Calculated properties

When Fd-3m Si_(1−x)Te_x with x = 1.85% (9.2×10²⁰ substitutional Te atoms per cm³) (periodic array of neutral dopants, at the undoped r2SCAN lattice, no spin-orbit coupling) is calculated with LAK on r2SCAN geometries (remark: the same calculation in HSE06 missed its lab check), the computed energy gap change of the dopant-free host with an equal number of excess electrons in a homogeneous neutralizing background is -0.011 eV, the optical effective mass m*_opt of the dopant-free host with as many extra electrons and a uniform neutralizing background is 0.389 mₑ and the unscreened ħω_p (undoped host, same electron count, jellium background) is 2.55 eV.